{"formula": "YAg2In", "sg": "Fm-3m", "case": "(1 1 0)-oriented surface, 4.9 Å thick", "xc": "HISS", "electron work function [eV]": 3.69}
{"formula": "TiNb", "sg": "P4/mmm", "case": "(110) surface, 14.5 Å film", "xc": "HSE12", "electron work function [eV]": 4.84}
{"formula": "LaAuGe", "sg": "P-6m2", "case": "(11-20)-oriented surface, 6.6 Å thick", "xc": "r²SCAN+SOC", "electron work function [eV]": 3.78}
{"formula": "Fe2Pt3Ni", "sg": "P4/mmm", "case": "(1 1 0)-oriented surface, 5.7 Å thick", "xc": "DFT (r2SCAN)", "electron work function [eV]": 5.06}
{"formula": "CoPdNi4", "sg": "P3m1", "case": "(11-20) surface, 6.3 Å film", "xc": "hybrid DFT (HSE06)", "remark": "doubtful: the run may have ended in a false, metastable or unconverged electronic or spin state", "electron work function [eV]": 4.14}
{"formula": "VPtSe3Te", "case": "substitutional I on the Se site (site 3 of 3) in a sheet, 8.33% I doping", "xc": "DFT (r2SCAN)", "remark": "doubtful", "electron work function [eV]": 5.07}
{"formula": "SrMgZn2Ge2", "case": "(11-20)-cut slab, ~9 Å thick, indexed on the ordered crystal's axes, outermost Zn replaced by In", "xc": "hybrid DFT (HSE06)", "remark": "doubtful: this k-mesh is coarse for a metal", "electron work function [eV]": 3.96}
{"formula": "Y2PtSi", "case": "(001) film, about 7 Å thick (on the ordered crystal's own axes), with Lu for the outermost Y", "xc": "hybrid DFT (HSE06)", "electron work function [eV]": 2.79}
{"formula": "CaSc2Pd2", "sg": "P4/mbm", "case": "(1 0 0)-oriented surface, 11.7 Å thick", "xc": "hybrid DFT (HSE06)", "electron work function [eV]": 3.58}
{"formula": "BaGa2Al4", "case": "(110)-cut slab, film thickness ~9 Å, plane indexed on the ordered lattice", "xc": "WC", "electron work function [eV]": 3.93}
{"formula": "Y2Ga3Al3", "sg": "R-3m", "case": "(0001)-oriented surface, 9.3 Å thick", "xc": "MS0", "electron work function [eV]": 3.55}
{"formula": "HfTaGaC", "sg": "P-3m1", "case": "(11-20) surface, 7.9 Å film", "xc": "r²SCAN+SOC", "electron work function [eV]": 3.47}
{"formula": "CoAgAl2", "sg": "P-3m1", "case": "(10-10)-oriented surface, 9.8 Å thick", "xc": "hybrid DFT (HSE06)", "electron work function [eV]": 4.20}
{"formula": "Ag8Sb", "sg": "I4/mmm", "case": "(100) surface, 17.4 Å film", "xc": "r²SCAN+SOC", "electron work function [eV]": 4.03}
{"formula": "NbW2Mo8", "sg": "C2/m", "case": "(1 0 0)-oriented surface, 5.6 Å thick", "xc": "hybrid DFT (HSE06)", "electron work function [eV]": 3.83}
{"formula": "MnCoPtAl", "sg": "F-43m", "case": "(110) surface, 8.4 Å film", "xc": "DFT (r2SCAN)", "electron work function [eV]": 4.78}
{"formula": "Sc3RhCo2Ge3", "sg": "Amm2", "case": "(0 1 0)-oriented surface, 5.5 Å thick", "xc": "HISS", "electron work function [eV]": 3.42}
{"formula": "Ti4MoCo3", "sg": "P4/mmm", "case": "(1 1 0)-oriented surface, 8.5 Å thick", "xc": "vdW-DF-C09", "electron work function [eV]": 3.92}
{"formula": "ScZr5N6", "sg": "C2/m", "case": "(0 1 0)-oriented surface, 4.8 Å thick", "xc": "DFT-PBEsol", "electron work function [eV]": 3.08}
{"formula": "MgYRh", "sg": "P-62m", "case": "(10-10)-oriented surface, 12.5 Å thick", "xc": "r²SCAN+SOC", "electron work function [eV]": 2.99}
{"formula": "SrMgHfPt2", "sg": "I-4m2", "case": "(100) surface, 4.3 Å film", "xc": "DFT (r2SCAN)", "electron work function [eV]": 3.05}
{"formula": "BaAu", "sg": "Pnma", "case": "(1 0 0)-oriented surface, 16.5 Å thick", "xc": "DFT (r2SCAN)", "electron work function [eV]": 2.05}
{"formula": "PdFeOTe", "sg": "P4/nmm", "case": "(1 0 0)-oriented surface, 5.8 Å thick", "xc": "LDA+SOC", "electron work function [eV]": 4.81}
{"formula": "Nb2WS5Se", "sg": "Cm", "case": "2D slab, layer count 1", "xc": "HSE06+D3(BJ)", "remark": "doubtful", "electron work function [eV]": 6.23}